- zinc-blende ZnSe, Nb_Zn: DFT (r2SCAN) Bader charge of the Nb atom (defect charge +3) 1.78 e, Bader charge of the Nb atom (defect charge +2) 1.65 e, Bader charge of the Nb atom (defect charge +1) 1.46 e, Bader charge of the Nb atom (defect charge 0) 1.22 e
- baddeleyite-type HfO2, Ta_Hf-C_O pair, charge -2, spin 1/2, on the O site with 4 Hf at a mean 2.20 Å, about C1 symmetry, nucleus: Hf with 6 O at 2.06 to 2.27 Å and 1 C at 2.19 Å, 3.42 Å from the atom with the most spin: hybrid DFT (HSE06) net spin on the atom (in its Voronoi cell) 0.020 electrons, net s spin on the atom (in its PAW sphere) 0.001 electrons, net d spin on the atom (in its PAW sphere) 0.020 electrons